Within DFT (r2SCAN), the Sc-Ir-Al compound ScIr5Al4 (P4/mmm) is found to have a lowest-energy plasmon of 21.91 eV and a hyperbolic bandwidth of 0.00 eV. the sodium chromium plutonium sulfide Na2CrPuS4 (P2/m) was studied in DFT (r2SCAN), where its electron occupation of the 3d subshell per chromium atom equals 4.6, its centroid of the occupied Cr 3d PDOS (E_F = 0) equals -3.12 eV, its electron occupation of the 6d subshell per plutonium atom equals 2.2, its electron occupation of the 5f subshell per plutonium atom equals 5.3, its centroid of the occupied Pu 5f PDOS (E_F = 0) equals -0.98 eV and its electron occupation of the 3p subshell per sulfur atom equals 4.8. the Cr-Ni-Rh compound Cr3NiRh4 (I4/mmm) was studied in r²SCAN with spin–orbit coupling, where its magnetic anisotropy constant K equals -0.34 MJ/m³ and its magneto-crystalline anisotropy energy E_MCA equals -0.056 meV per magnetic atom. cubic PbTe(100) grown on tetragonal Rb2CaH4(001) was studied in r²SCAN+rVV10 with HSE06 band edges (remark: this method missed its lab check), where its CBO (PbTe − Rb2CaH4) equals -2.35 eV. Within r²SCAN shifted to the HSE06 gap, the calcium cobalt nitride Ca3CoN3 (Cmcm) is found to have an optical absorption edge at 10 μm⁻¹ (direct transitions only) of 2.05 eV. The 197Au Mössbauer spectrum of Pd6AuBi2 (C2/m) was studied in DFT (r2SCAN), where its Au Mössbauer ΔE_Q equals -1.06 mm/s, its EFG V_zz (Au) equals -9.21 ×10²¹ V/m² and its Au quadrupolar asymmetry parameter η_Q equals 0.72. Within DFT (r2SCAN), the Ba-Pt-Sn compound Ba2PtSn3 (Pmm2) is found to have an EFG V_zz (Pt) of 19.5 ×10²¹ V/m² and a Pt quadrupolar asymmetry parameter η_Q of 0.06. Within r²SCAN shifted to the HSE06 gap, Ca2C3 (Fdd2) is found to have a direct-transition absorption coefficient α(589 nm) of 4.6 per μm.